Computed values

compound; space group; system; method; remark; isotropic ¹¹B hyperfine coupling constant [MHz]; dipolar hyperfine coupling T of ¹¹B (A∥ = a_iso + 2T) [MHz]
cubic BN; F-43m, no. 216; vanadium at the B position, charge +1, spin 1/2, about D2d symmetry, nucleus: B with 4 N at 1.53 to 1.57 Å, 2.63 Å from the atom with the most spin, mean of 8 alike; r2SCAN on HSE06 geometries; in a test radical the isotropic part was over 25% off the all-electron value; 13.4; 1.71